The (110) surface of Pt-Ni-Al compound PtNiAl₂ (Pmmm) (10.6 Å thick film) was studied in DFT (PBE), where its mean distance to the nearest neighbour equals 2.516 Å, its distance between the film's outermost nuclei equals 8.623 Å and its shortest distance between two atoms equals 2.418 Å.

The (110) surface of anatase-type zirconium oxide (I4₁/amd) (4.3 Å thick film) was studied in PW91, where its electron affinity equals 2.64 eV. Measurements on ZrO2 (phase not stated) find an electron affinity of 2.5 eV.

The (110) surface of TiTaGe2Si2 (F222) (6.3 Å film) was studied in DFT (r2SCAN) (remark: doubtful: it includes the strain energy of another functional's geometry), where its surface energy equals 1.74 J/m2.

The (100) surface of Au3In (I4/mmm) (4.1 Å film) was studied in PET-OMAD-S (machine-learned potential), where its surface energy equals 0.99 J/m2.

InBSb₂ (P4̄m2) was studied in DFT (r2SCAN), where its lattice constant a equals 4.094 Å and its lattice constant c equals 6.194 Å.

Se substituting for Br in CdI2-type MgBr2 (P-3m1) (under -0.5% of biaxial strain in the (0001) plane, 1 in 18) was studied in BLYP+D3(BJ), where its computed widest gap near the Fermi level equals 3.978 eV and its computed gap between filled and empty levels equals 0.290 eV. In the lab, undoped MgBr2 (P-3m1) shows a band gap of 8.2 eV.

Within RPBE, the Pt-Au compound Pt₅Au₃ (I4/mmm) is found to have a density of states within about 0.4 eV of the Fermi level of 0.911 states/eV per atom.

caesium hexafluorogermanate (P3̄m1) was studied in DFT (LDA), where its formation energy equals -2.99 eV/atom.

Within MACE-MPA-0 (machine-learned potential), the V-Fe-Co compound VFe₂Co (P4/mmm) is found to have an elastic constant C44 of 104.6 GPa.

Within DFT (LDA), a 2D sheet of 2H-tungsten disulphide (4-layer-thick film) is found to have a cleavage energy of 0.33 J/m2.

Within SevenNet-0 (machine-learned potential), B_Al (site 3 of 3) in Co-Ag-Al compound CoAg₂Al₃ (P3m1) (on 1 of 12 sublattice sites) is found to have a substitution energy of 1.17 eV.

Within rSCAN, the Au-Ag-Cu compound Au₃Ag₂Cu₇ (P4̄m2) (remark: doubtful: it includes the strain energy of another functional's geometry) is found to have a formation energy of 0.01 eV/atom.